Simulation summary

| crystal | space group | functional | energy of mixing from MgGa2HfO6 and MgAl2HfO6 in the R3 structure [meV/atom] |
|---|---|---|---|
| rhombohedral HfGaAlMgO$_6$ | R3, rhombohedral | HSE06 | 4.592 |